Calculated properties

1. rock-salt MgO(100) on cubic RbAu(110): r2SCAN+rVV10 with HSE06 band edges valence band offset E_v(film) − E_v(substrate) -3.08 eV, conduction band offset E_c(film) − E_c(substrate) 3.44 eV
2. cubic CoGa(110)/tetragonal BaSrTi2O6(100) [perovskite (110)] interface: r2SCAN+rVV10 (remark: this method failed a lab check: work of separation) work of separation per unit area 1.05 J/m^2
3. HfTe2/single-layer MoSSe (S side down) contact: r2SCAN+rVV10 rigid work of separation 0.266 J/m^2, interface distance d 3.49 Å, contact work function 4.88 eV, sheet-induced vacuum level shift -0.679 eV
4. orthorhombic Ag3PS4(010) on tetragonal BaSe3(100): r2SCAN+rVV10 with HSE06 band edges valence band offset E_v(film) − E_v(substrate) 0.127 eV, conduction band offset E_c(film) − E_c(substrate) 0.566 eV
5. fcc Cu(110)/rhombohedral CsGeI3(11-20) interface: r2SCAN+rVV10 shortest nearest-neighbour distance across the interface 2.47 Å, dipole potential step across the interface -1.00 eV
6. anti-Ruddlesden–Popper Ca4As2O (I4/mmm): HSE06 with spin-orbit coupling where it matters, at 300 K density of states effective mass of holes calculated with the HSE06 hybrid functional 0.75 m_0
7. Cmc21 Cs2S3(010) on I-4 Cu2ZnSnS4(001): r2SCAN+rVV10 work of separation per unit area 0.858 J/m^2, shortest nearest-neighbour distance across the interface 2.24 Å
8. tetragonal Ba2ZrO4(001) contacted by cubic Ir(100): r2SCAN+rVV10 with HSE06 band edges (remark: this method failed a lab check: a barrier's change between two metals on one substrate) n-type SBH 1.98 eV, p-type SBH 2.63 eV
9. rhombohedral RbLaS2(10-14) on β-BeO2H2(011): r2SCAN+rVV10 with HSE06 band edges valence band offset E_v(film) − E_v(substrate) 2.73 eV, conduction band offset E_c(film) − E_c(substrate) -1.44 eV
10. CaI2/GaS heterobilayer: r2SCAN+rVV10 interface binding energy 9.47 meV/Å², interlayer separation 3.66 Å, interlayer dipole step -0.0280 eV
11. cubic Ar(110) on tetragonal HfO2(100), coincidence cell 3: r2SCAN+rVV10 with HSE06 band edges valence band offset E_v(film) − E_v(substrate) -4.63 eV, conduction band offset E_c(film) − E_c(substrate) -0.523 eV
12. orthorhombic PdSe2(001)/orthorhombic CaZrO3(010) interface: r2SCAN+rVV10 work of separation per unit area 0.614 J/m^2, shortest nearest-neighbour distance across the interface 2.98 Å, dipole potential step across the interface -0.383 eV
13. FeCo3Al2 (P-3m1): r²SCAN modulus of rigidity (G) 117 GPa, Young's modulus 292 GPa
14. cubic BAs(110) on rhombohedral GaBO3(10-14): r2SCAN+rVV10 with HSE06 band edges valence band offset E_v(film) − E_v(substrate) 4.29 eV, conduction band offset E_c(film) − E_c(substrate) -0.267 eV
15. wurtzite-derived Mg2SbN3 (Cmc21): r²SCAN bulk elastic modulus 125 GPa
16. amorphous Si0.9Ca0.1O1.9 on 4H-SiC: r2SCAN with hybrid band edges (remark: a learned potential made the glass; this method failed a lab check: barrier for electrons) conduction band offset (barrier for electrons) 2.84 eV
17. cubic KCl(100) on tetragonal CuGaS2(110), coincidence cell 2: r2SCAN+rVV10 with HSE06 band edges valence band offset E_v(film) − E_v(substrate) -2.89 eV, conduction band offset E_c(film) − E_c(substrate) 1.52 eV
18. fcc Au(111)/monoclinic Cu2SiSe3(010) interface: r2SCAN+rVV10 shortest nearest-neighbour distance across the interface 2.33 Å, dipole potential step across the interface 0.288 eV
19. perovskite SrBiO3(010)/cubic BaSnO3(110) interface: r2SCAN+rVV10 work of separation per unit area 2.47 J/m^2, shortest nearest-neighbour distance across the interface 2.04 Å, dipole potential step across the interface -0.500 eV
20. orthorhombic SrZnO2(001) on tetragonal La2Pd2O5(100): r2SCAN+rVV10 with HSE06 band edges valence band offset E_v(film) − E_v(substrate) -0.793 eV, conduction band offset E_c(film) − E_c(substrate) 0.201 eV
21. tetragonal LaOBr(001) on hexagonal MoTe2(0001): r2SCAN+rVV10 with HSE06 band edges valence band offset E_v(film) − E_v(substrate) -2.72 eV, conduction band offset E_c(film) − E_c(substrate) 1.10 eV
22. PbI2/PtSSe heterobilayer: r2SCAN+rVV10 with HSE06 band edges (remark: this method failed a lab check: barrier for holes) valence band offset E_v(bottom layer) − E_v(top layer) 0.786 eV
23. Fm-3m SrTe(100) on Pnma GeS(001): r2SCAN+rVV10 with HSE06 band edges valence band offset E_v(film) − E_v(substrate) 0.103 eV, conduction band offset E_c(film) − E_c(substrate) 0.613 eV
24. NiAs-type IrSb: optB86b-vdW density 13.22 g/cm3, signed distance to the hull of all other phases (positive above) 116 meV atom⁻¹, Fermi-level density of states 0.51 per eV per atom
25. skutterudite IrAs3(110) on cuprite Cu2O(110): r2SCAN+rVV10 with HSE06 band edges valence band offset E_v(film) − E_v(substrate) 1.28 eV, conduction band offset E_c(film) − E_c(substrate) 0.0586 eV
26. cubic InP(100) contacted by L12 NbIr3(100): r2SCAN+rVV10 with HSE06 band edges (remark: this method failed a lab check: a barrier's change between two metals on one substrate) n-type SBH 0.302 eV, p-type SBH 1.08 eV
27. R-3m KLaO2(0001) on P-3m1 HfS2(0001): r2SCAN+rVV10 with HSE06 band edges valence band offset E_v(film) − E_v(substrate) 0.894 eV, conduction band offset E_c(film) − E_c(substrate) 4.18 eV
28. cubic Li2AgSb(110) on X1-La2SiO5(010): r2SCAN+rVV10 with HSE06 band edges valence band offset E_v(film) − E_v(substrate) 5.12 eV, conduction band offset E_c(film) − E_c(substrate) -0.458 eV
29. P-3m1 Sm2O2S(0001) on P63mc ZnO(0001)A: r2SCAN+rVV10 work of separation per unit area 1.87 J/m^2, shortest nearest-neighbour distance across the interface 1.99 Å, dipole potential step across the interface 0.975 eV
30. hexagonal BaNiO3(11-20) on tetragonal Sr4As2O(001): r2SCAN+rVV10 with HSE06 band edges valence band offset E_v(film) − E_v(substrate) -2.48 eV, conduction band offset E_c(film) − E_c(substrate) -1.03 eV
31. trigonal CaZn2As2(0001)/PuBr3-type DyCl3(001) interface: r2SCAN+rVV10 work of separation per unit area 0.235 J/m^2, shortest nearest-neighbour distance across the interface 2.74 Å, dipole potential step across the interface 0.397 eV
32. orthorhombic Ag2BaSnS4(010) on orthorhombic Ag3AsS4(010): r2SCAN+rVV10 with HSE06 band edges valence band offset E_v(film) − E_v(substrate) 0.643 eV, conduction band offset E_c(film) − E_c(substrate) 0.375 eV